1. (001) Ni₂PtF₈ surface (C2/m), film 8.3 angstroms in thickness: PET-OMat-S (machine-learned potential) (remark: not the ground state) specific surface energy 0.2 J m-2
2. (100) LaInO surface (P4/nmm), film 4.0 angstroms in thickness: HSE06 (remark: doubtful: it includes the strain energy of another functional's geometry) specific surface energy 0.7 J m-2
3. Nb8In (I4/mmm), (100) surface, 19.7 Å film: HSEsol (remark: doubtful: it includes the strain energy of another functional's geometry) specific surface energy 2.8 J m-2
4. Sr2CoPtO6 (I4/m), (100) surface, 7.9 Å film: MACE-MPA-0 (machine-learned potential) specific surface energy 0.8 J m-2
5. PbS (P63/mmc), (11-20) surface, 4.1 Å film: r²SCAN specific surface energy 0.2 J m-2
6. (100) IrIn surface (C2/m), film 12.0 angstroms in thickness: MS-PBEl (remark: doubtful: it includes the strain energy of another functional's geometry) specific surface energy 1.5 J m-2
7. La2Zn6Ge3 (P-62m), (10-10) surface, 19.7 Å film: r²SCAN+SOC (remark: doubtful: it includes the strain energy of another functional's geometry) specific surface energy 1.1 J m-2
8. RbKBi2O4 (C2), (100) surface, 13.1 Å film: SevenNet-0 (machine-learned potential) specific surface energy 0.4 J m-2